HSE06 hybrid DFT predicts that a Zr-for-Hf substitution complexed with H at an interstitial site in m-HfO$_{2}$ (total magnetization (μB): 1 for q = 0, 0 for q = -1, metastable minimum for q = 0) (remark: one charge is never the lowest (negative U); the host also self-traps holes; such energies were too low in their lab check) has a vertical PL energy, valence band hole captured by the defect at q = -1 of 0.99 eV and an E$_{abs}$ for hole photoemission to the valence band from q = 0 (vertical) of 4.65 eV.